First-principles data

Crystal & Space group & System & Theory & Remark & Result \\
\hline
CHC* on Ir(100) & - & surface cell area 1.19 nm² & RPBE//rev-vdW-DF2 & the surface itself rearranges; a forced packing, past saturation & mean formation energy per adsorbate (10.1 per nm², against CH4(g) and H2(g)) 3.67 eV \\
•Si≡O3 defect near the interface of SiO₂ on Si-strained Si₀.₅Ge₀.₅(001) & - & 3.6 Å into the amorphous SiO2 from interface 2, total charge 0, reaction: Si-H + HCl → Si-Cl + H2 & HISS & one path at one site in one model; not checked against measurements & energy of the initial state relative to the neutral passivated site alone and HCl in the gas 0.06 eV; energy of the transition state relative to the neutral passivated site alone and HCl in the gas 1.91 eV; reaction energy from separated reactants to separated products -0.68 eV \\
initially bare α-Al2O3(0001), after replacing 5.1 O per nm² by S & - & 1.37 nm² cell & r²SCAN+rVV10 & a rebuilt layer, which a real surface needn't reach; from a provisional projection & mean ICOHP of the intact back bonds to O before the modification (surface Al bonded to 1 S of the added atoms) -5.67 eV; mean ICOHP of the intact back bonds to O after the modification (surface Al bonded to 1 S of the added atoms) -5.44 eV \\
HfZrO4 & Cmmm & W on Zr's site & DD-RSH-CAM & this charge state isn't settled & distance from the W atom to its nearest neighbour, O (charge -4) 2.05 Å; displacement of the W atom from the lattice site (charge -4) 0.27 Å \\
bare TiN(100) & - & ordered monolayer of the carboxylic acid C13H23F3O2 (R-COOH → RCOO* + ½ H2, R = 12,12,12-trifluorododecyl) & rev-vdW-DF2 & not checked against measurements; a small difference, which magnifies errors & reaction energy per added molecule (on going from 3.20 to 3.74 per nm², negative if favourable) -3.4 eV; reaction energy per added molecule (on going from 3.74 to 4.48 per nm², negative if favourable) -3.6 eV \\
diamond-cubic Ge & Fd3̄m, no. 227 & In–vacancy pair (In_Ge–V_Ge), at the measured lattice, charge -2, spin 1/2, about C2h symmetry, nucleus: Ge with 4 Ge at 2.44 to 2.46 Å, 2.46 Å from the atom with the most spin, mean of 4 alike & HSE06 & probably depends on the cell's size; sensitive to the k-mesh & net spin on the atom (in its Voronoi cell) 0.022 electrons; net s spin on the atom (in its PAW sphere) 0.001 electrons; net p spin on the atom (in its PAW sphere) 0.012 electrons; net d spin on the atom (in its PAW sphere) 0.001 electrons \\
rock-salt MgO & - & substitutional B on the Mg site paired with substitutional F on the O site (B_Mg–F_O), Cs-symmetric defect, net charge 0 & r2SCAN & - & mean distance from B to 2 O neighbours (for the defect's B) 1.466 Å; bond length F-Mg (the shortest at the defect) 1.852 Å; net spin moment 0 μB \\
m-ZrO₂ & - & substitutional Ge on the Zr site paired with substitutional N on the O site (Ge_Zr–N_O), charge +1, on the O site with 3 Zr at 2.05 to 2.16 Å, atom: Zr with 6 O at 2.03 to 2.30 Å and 1 N at 2.26 Å, 2.3 Å from the defect & PBEsol ΔSCF on r²SCAN geometries & such values missed their lab check, which had only other elements & core-level Zr 3d binding-energy shift (relative to the perfect crystal) 0.11 eV \\
titanium silicide (TiSi₂) & Cmcm, no. 63 & migration of the In interstitial, b > c > a & PBEsol on r²SCAN geometries & not checked against measurements; a lower, disordered structure isn't counted & migration barrier (within the (010) plane) 2.07 eV; migration barrier (in all three dimensions) 2.45 eV; solution energy at the highest saddle (against bulk In) 7.91 eV \\
Al vacancy near the interface of a SiO₂ layer on the polar faces of Al₀.₂₅Ga₀.₇₅N & - & 5.9 Å into the Al0.25Ga0.75N from interface 1, the metal face, (0001), of Al0.25Ga0.75N against SiO2, at a site bonded to 4 N, Fermi level at the VBM of Al0.25Ga0.75N, against fcc Al & r2SCAN & one site in one model; a broken-symmetry spin state; not checked against measurements & formation energy (charge +1) 9.01 eV; formation energy (charge 0) 9.11 eV \\
initially clean Mo(100) with 2.5 N atoms added per nm² & - & recoil ejection of N from the surface, 7.974 eV N recoil perpendicular to and away from the surface, outermost site, 5 N–Mo surface bonds, cell area 0.79 nm², 0 K, one run & r²SCAN molecular dynamics & - & force pulling the N back (at 5.28 fs) 4.08 eV/Å; force pulling the N back (at 11.43 fs) 4.88 eV/Å; force pulling the N back (at 18.12 fs) 3.78 eV/Å; force pulling the N back (at 30 fs) 1.36 eV/Å; force pulling the N back (at 46.42 fs) 0.46 eV/Å; force pulling the N back (at 68.87 fs) 0.20 eV/Å \\
wurtzite AlN & P63mc & Mo on Al's site, charge +2, spin 1/2, about Cs symmetry, nucleus: N with 1 Mo at 1.95 Å and 3 Al at 1.96 Å, 1.95 Å from the atom with the most spin & r²SCAN on HSE06 geometries & in a test radical the isotropic part was over 25% off the all-electron value & isotropic ¹⁴N hyperfine coupling a 0.73 MHz; axial ¹⁴N hyperfine coupling b (A∥ = a + 2b) 3.20 MHz \\
indium gallium zinc oxide (InGaZnO₄) & P2/m, no. 10 & substitutional Hf on the In site paired with Zn on the Ga site (Hf_In–Zn_Ga), Ga and Zn ordered in rows, charge +1, spin 1/2, on the In site with 6 O at a mean 2.19 Å, about Cs symmetry, nucleus: Ga with 5 O at 1.88 to 1.99 Å, 1.94 Å from the atom with the most spin & HSE06 & the isotropic part lacks core polarization & isotropic ⁶⁹Ga hyperfine coupling a -67.4 MHz; axial ⁶⁹Ga hyperfine coupling b (A∥ = a + 2b) 1.10 MHz \\
a-GaZnO (Ga:Zn = 1:5) & - & Zn atom (bonded to 4 O; 3.02 Å from the defect) at an O vacancy with one H 2.3 Å away (charge -1; as H on metal; the missing O was bonded to 1 Ga and 3 Zn; the metals nearest to the vacant site are Zn at 1.3 Å, Ga at 1.5 Å, Zn at 2.0 Å, Zn at 2.4 Å and Zn at 3.5 Å) & LAK on r²SCAN geometries & such values missed their lab check; a learned potential made the glass; metals trap two of the electrons, and in HSE06 such forms are almost never as stable as charge +1 & quadrupole coupling C_Q of ⁶⁷Zn 11.3 MHz \\
A-La₂O₃ & - & substitutional Be on the La site (Be_La) & r2SCAN & - & distance from the Be atom to its nearest neighbour, O (charge +2) 1.64 Å; displacement of the Be atom from the lattice site (charge +2) 0.90 Å; distance from the Be atom to its nearest neighbour, O (charge +1) 1.60 Å; displacement of the Be atom from the lattice site (charge +1) 1.05 Å; distance from the Be atom to its nearest neighbour, O (charge -1) 1.59 Å; displacement of the Be atom from the lattice site (charge -1) 1.16 Å \\
C₂H₆ adsorbed on GaN(0001) with NH₂ on 3/4 of the top Ga atoms and NH₃ on the remaining 1/4 & - & adsorbed as the whole molecule, 0.95 per square nanometre & r²SCAN+rVV10 & the slab has an unscreened polarization field & net Bader charge on the adsorbate -0.01 e; vacuum level shift on adsorption 0.00 eV \\